r2SCAN+U run on Fe3TiO6 [P1] finished: opposite-spin valence band edge below the VBM = 1.21 eV, absolute difference between majority- and minority-spin CBM energies = 0.29 eV
r2SCAN+U run on MgCrP2O7 [P-1] finished: opposite-spin valence band edge below the VBM = 2.33 eV, absolute difference between majority- and minority-spin CBM energies = 1.25 eV
r2SCAN+U run on K17Fe5O16 [Cm] finished: opposite-spin valence band edge below the VBM = 0.36 eV, absolute difference between majority- and minority-spin CBM energies = 0.04 eV
r2SCAN+rVV10 run on Bi1 Ce3 Rb4 Te8 [R-3m] finished: opposite-spin valence band edge below the VBM = 0.86 eV, absolute difference between majority- and minority-spin CBM energies = 0.25 eV
r2SCAN+U+rVV10 run on Ca1 Cl6 In1 V1 [P312] finished: opposite-spin valence band edge below the VBM = 0.00 eV, absolute difference between majority- and minority-spin CBM energies = 1.20 eV
r2SCAN run on N6 Na3 Np2 U1 [C2/m] finished: opposite-spin valence band edge below the VBM = 1.26 eV, absolute difference between majority- and minority-spin CBM energies = 0.54 eV
r2SCAN run on F7 Re1 Tl2 [C2/c] finished: opposite-spin valence band edge below the VBM = 1.98 eV, absolute difference between majority- and minority-spin CBM energies = 0.58 eV
r2SCAN+rVV10 run on C14H22CoN4O12 [P-1] finished: opposite-spin valence band edge below the VBM = 0.42 eV, absolute difference between majority- and minority-spin CBM energies = 0.07 eV
r2SCAN+U run on MgFeVO4 [P41] finished: opposite-spin valence band edge below the VBM = 1.39 eV, absolute difference between majority- and minority-spin CBM energies = 1.57 eV
r2SCAN run on Al1 La3 S7 Ti1 [P63] finished: opposite-spin valence band edge below the VBM = 1.88 eV, absolute difference between majority- and minority-spin CBM energies = 0.26 eV
r2SCAN+rVV10 run on C12H16Br2CuN4O4 [P21/c] finished: opposite-spin valence band edge below the VBM = 0.32 eV, absolute difference between majority- and minority-spin CBM energies = 0.53 eV
r2SCAN+U run on F6 In1 Mg1 Mo1 [P-31c] finished: opposite-spin valence band edge below the VBM = 0.42 eV, absolute difference between majority- and minority-spin CBM energies = 0.17 eV